Computed values

crystal & space group & case & functional & remark & result \\
\hline
MgTl2SiS4 & I-42m & - & DFT (PBEsol) & - & hole eff. mass (directional harmonic avg.) 0.613 m_0; Voigt–Reuss–Hill shear modulus 10.04 GPa; VRH-averaged elastic modulus E 27.48 GPa; elastic tensor component C$_{11}$ 55.43 GPa; elastic tensor component C$_{12}$ 19.04 GPa \\
SnPtS4 & P3m1 & 1 + 1 superlattice & r2SCAN+rVV10 & - & hole eff. mass (directional harmonic avg.) 1.190 m_0 \\
orthorhombic NaSSeY & Cmmm & - & r2SCAN+SOC & - & hole eff. mass (directional harmonic avg.) 0.441 m_0 \\
tetragonal Bi$_{2}$CsMg$_{4}$Sb & P4/mmm & - & DFT (r2SCAN) & - & hole eff. mass (directional harmonic avg.) 0.727 m_0 \\
tetragonal Cd$_{2}$SeTe$_{3}$Zn$_{2}$ & P$\bar{4}$m2 & - & DFT (r2SCAN) & - & hole eff. mass (directional harmonic avg.) 0.227 m_0 \\
orthorhombic BaCdF$_{6}$Sr & Imm2 & - & DFT-LDA & doubtful & hole eff. mass (directional harmonic avg.) 4.492 m_0 \\
triclinic Al$_{4}$H$_{4}$SSe$_{3}$ & P1 & - & r2SCAN+D3(BJ) & doubtful & hole eff. mass (directional harmonic avg.) 2.519 m_0 \\
monoclinic CdMg$_{2}$STe$_{4}$Zn$_{2}$ & Cm & - & r2SCAN+rVV10 & - & hole eff. mass (directional harmonic avg.) 0.489 m_0; ΔH$_{mix}$ relative to CdZn$_{4}$STe$_{4}$ (Imm2) and CdMg$_{4}$STe$_{4}$ (Imm2) 11.21 meV/atom \\
AlVO4 & F-43m & - & hybrid DFT (HSE06) & doubtful & hole eff. mass (directional harmonic avg.) 1.724 m_0 \\
tetragonal BeCu$_{2}$SiTe$_{4}$ & I$\bar{4}$2m & - & r2SCAN+rVV10 & - & hole eff. mass (directional harmonic avg.) 0.216 m_0 \\
monoclinic HfMg$_{2}$N$_{4}$Ti & P2/m & - & WC & - & hole eff. mass (directional harmonic avg.) 0.422 m_0 \\
orthorhombic ordered GaP$_{0.8}$As$_{0.2}$ & Imm2 & - & DFT (r2SCAN) & - & hole eff. mass (directional harmonic avg.) 0.248 m_0 \\